Computed values

LuHBrI (space group P$\bar{3}$m1), P$\bar{3}$m1 ordered phase, 25% dissimilar pairs by rev-vdW-DF2 => energy per atom referenced to the P$\bar{3}$m1-ordered phase with 10% unlike pairs 0.219 meV per atom